Compound	Symmetry	Case	Functional	Remark	Substitution energy [eV]
Al$_{6}$PAs$_{4}$Sb	Pm	Sb-site Se (Se$_{Sb}$), 1-in-4 replacement	MACE-MPA-0 (machine-learned potential)	-	-1.23
Zr6C2N	P-31m	Hf substituting for Zr, 1 in 18	HSE06	doubtful: the cells may differ in a second way, such as a distortion that only some of them made, so their differences needn't come from the stated change	-0.11
vanadium monoselenide (VSe)	Cmcm	vanadium-site Au (Au$_{V}$), 1-in-16 replacement	r2SCAN	-	2.93
ordered CaSn$_{0.5}$Ge$_{0.5}$Te$_{2}$	P2/m	Sn-site Pb (Pb$_{Sn}$), 1-in-4 replacement	MACE-MPA-0 (machine-learned potential)	-	-0.24
ordered Sr$_{0.75}$Ca$_{0.25}$Al$_{2}$	P3m1	Sr-site La (La$_{Sr}$) (next to 12 Al and 4 Sr), 1-in-9 replacement	mBEEF	-	-0.82
Ag$_{2}$PtY	I4/mmm	Ag-site Mg (Mg$_{Ag}$), 1-in-18 replacement	HSE06	-	-0.19
K2NiF4-type distrontium ruthenate	-	O-site Cl (Cl$_{O}$) (next to 1 Ru), 1-in-20 replacement	PBEsol	-	1.47
LN-type zinc metastannate	-	Zn-site W (W$_{Zn}$), 1-in-8 replacement	PBEsol	-	2.42
Al$_{2}$Mo$_{3}$C	P4$_{1}$32	Mo-site Mn (Mn$_{Mo}$), 1-in-12 replacement	MACE-MPA-0 (machine-learned potential)	-	-0.01
Al$_{3}$W	Pmm2	W-site Ta (Ta$_{W}$), 1-in-8 replacement	PBEsol	-	-0.36
ordered Zr$_{0.5}$Ti$_{1.5}$Mn	P4/mmm	Mn-site vanadium, 1-in-8 replacement	r2SCAN+rVV10	-	0.29
MgCd4S3Se2	Cm	Li substituting for Cd (next to 4 Se), 1 in 12	r2SCAN+rVV10	-	0.07
SnZrS$_{2}$Se$_{2}$	P-1	Sn-site Ga (Ga$_{Sn}$), 1-in-4 replacement	HSE06+D3(BJ)	doubtful: it includes the strain energy of another functional's geometry	0.67
CaLa3Pt8	Cm	K substituting for La (next to 1 Ca, 3 La and 12 Pt), 1 in 9	PET-OMat-S (machine-learned potential)	-	2.11
Ga$_{5}$Zr$_{3}$	Cmcm	Ga-site Li (Li$_{Ga}$) (site 1 of 3), 1-in-20 replacement	MACE-MPA-0 (machine-learned potential)	-	0.72
B4 magnesium selenide	-	Se-site Cl (Cl$_{Se}$), 1-in-18 replacement	PBEsol	-	1.17
Ga2SiTe	I-42d	P substituting for Si, 1 in 8	LDA	doubtful: it includes the strain energy of another functional's geometry	-0.17
AlAg$_{6}$Mg	P4/mmm	Al-site Cd (Cd$_{Al}$), 1-in-4 replacement	optPBE-vdW	doubtful: it includes the strain energy of another functional's geometry	0.03
ordered Hf$_{0.75}$Zr$_{0.25}$S$_{0.75}$Se$_{1.25}$	P1	Se-site Br (Br$_{Se}$) (site 1 of 5), 1-in-10 replacement	rev-vdW-DF2	-	-0.37
Al$_{3}$Ga$_{3}$P$_{4}$As$_{2}$	P-4m2	Ga-site Sn (Sn$_{Ga}$) (next to 4 As), 1-in-12 replacement	r2SCAN+rVV10	-	1.81
CdI2-type silicon disulfide	-	S-site Sn (Sn$_{S}$), 1-in-48 replacement	optB88-vdW	doubtful: it includes the strain energy of another functional's geometry	3.29
GaCoRuMn	F-43m	Ga-site Sn (Sn$_{Ga}$), 1-in-8 replacement	PBEsol	-	0.79
Ga$_{2}$InMg$_{9}$	P4/mmm	Ga-site Si (Si$_{Ga}$), 1-in-8 replacement	r2SCAN-L	doubtful: it includes the strain energy of another functional's geometry	0.50
AlAuLu	P31m	Lu-site Hf (Hf$_{Lu}$), 1-in-9 replacement	PET-OMAD-S (machine-learned potential)	-	0.66
Zn$_{2}$RuLa$_{4}$	C2/m	Ru-site Ni (Ni$_{Ru}$), 1-in-4 replacement	PET-OMat-S (machine-learned potential)	-	0.28
cesium hexafluoroiodate(V) (CsIF$_{6}$)	R-3	F-site Cl (Cl$_{F}$), 1-in-18 replacement	vdW-DF3-opt2	doubtful: it includes the strain energy of another functional's geometry	2.04
PtLaGeSi	P2$_{1}$/m	Ge-site As (As$_{Ge}$), 1-in-8 replacement	r2SCAN	-	-0.49
α-titanium	P6$_{3}$/mmc	substitutional Al dopant (Al$_{Ti}$), 1-in-36 replacement	HSE06	-	-0.94
molybdenum dinitride (MoN$_{2}$)	P-6m2	N-site Se (Se$_{N}$), 1-in-36 replacement	LDA	doubtful: it includes the strain energy of another functional's geometry	5.73
antiperovskite SnSr$_{3}$O	-	Sn-site As (As$_{Sn}$), 1-in-7 replacement	r2SCAN	-	-0.11
SnNbS$_{2}$Se$_{2}$	P-3m1	Sn-site vanadium, 1-in-4 replacement	MACE-MPA-0 (machine-learned potential)	doubtful: it includes the strain energy of another functional's geometry	-1.11
BiNa$_{2}$Cs	P-3m1	Bi-site Se (Se$_{Bi}$), 1-in-8 replacement	PBEsol	-	-1.16